DFT results

When gaseous InMe2(CH2SiMe3) (name: dimethyl(trimethylsilylmethyl)indium) is calculated with ωB97M-V without VV10//ωB97X-D3(BJ) (remark: not checked against measurements), the rotationally averaged electronic polarisability in the static limit is 20.6 Å3.
When CH<sub>2</sub>NH<sub>2</sub>* dissociation into CH<sub>2</sub>* and NH<sub>2</sub>* on Rh(111) is calculated with RPBE//rev-vdW-DF2 (remark: not checked against measurements), the ΔE<sub>r</sub> (each adsorbed species calculated separately) is 0.20 eV.
When the reaction Hf(OiPr)4 → Hf(OiPr)3* + OiPr* (Hf(OiPr)4 = tetraisopropoxohafnium) on amorphous TiO<sub>2</sub> surface bearing 4.1 OH groups per nm² (1.46 nm² periodic slab, gas held at 10 Pa) is calculated with transition-state theory on r2SCAN+rVV10 (remark: this method missed its lab check on sticking probabilities; a lower path may exist; one patch of a glass that a learned potential made), the log10 of the prefactor of the reaction from the adsorbed state in s⁻¹ at 250 °C is 14.1 and the log10(k/s⁻¹) from the adsorbed state at 250 °C is 6.0.
When carbon incorporated at one Si lattice site 1.5 Å beneath the CoSi<sub>2</sub>(111) surface (Si-terminated) is calculated with rev-vdW-DF2 (remark: a whole plane shifted sideways, so it may depend on the slab's size), the vertical offset of C above the highest atoms of the clean substrate is -1.44 Å, the shift of C from its lattice site is 0.77 Å, the shortest C–Co distance is 1.93 Å, the shortest C–Si distance is 2.13 Å, the partial charge on C from Bader analysis is -1.14 e and the maximal displacement magnitude among host atoms is 0.91 Å.
We ran RPBE//rev-vdW-DF2 on the reaction C<sub>2</sub>H<sub>5</sub>* + O* → CH<sub>3</sub>CH* + OH* on the Ru(10-11) surface (remark: not checked against measurements) and found that its ΔE<sub>r</sub> (each adsorbed species calculated separately) is 0.10 eV.
When the product complex for the gas-phase ligand-exchange reaction VOCl<sub>3</sub> + Al(CH<sub>3</sub>)<sub>3</sub> → VO(CH<sub>3</sub>)Cl<sub>2</sub> + Al(CH<sub>3</sub>)<sub>2</sub>Cl (multiplicity = 1) is calculated with ωB97X-D3(BJ), the V–Cl distance (bond broken in the reaction) is 3.63 Å, the bond order (Mayer) of the V–Cl bond broken on going from reactants to products is 0.06, the Al–C distance (bond broken in the reaction) is 3.82 Å, the bond order (Mayer) of the Al–C bond broken on going from reactants to products is 0.00, the V–C separation for the bond created by the reaction is 1.96 Å and the V-C Mayer bond order (bond formed by the reaction) is 1.17.
When a surface Ir atom (bonded to 9 Ir, and to F of the adsorbate; 1.2 Å below the adsorbate-free surface's top heavy atom; one of 3 alike) beside reacted NF3 (split into NO (with O from the slab, with no bond to the surface) and 3 × F (on Ir)) on 0.25 ML O(fcc)/Ir(111)-(2×2) (coverage = 0.98/nm2) is calculated with r2SCAN on r2SCAN+rVV10 geometries (remark: other products may be lower), the Bader charge on Ir in the ground state is 0.33 e, the atoms-in-molecules (AIM) charge on Ir with the core vacancy present and its charge counted is 0.14 e and the range of initial-state Ir 4f7/2 core-level shifts among like atoms (max − min) is 0.21 eV.
When the Al adatom on Al-terminated D019 Al3Y(10-11) (ideal cut, lowest-energy termination) is calculated with r2SCAN + transition-state theory with r2SCAN vibrations (remark: this method missed its lab check on pure metals' adatoms; this ideal face wouldn't be stable in equilibrium), the log10 of the defect diffusion coefficient in cm²/s at 300 °C perpendicular to [010] is -9.1.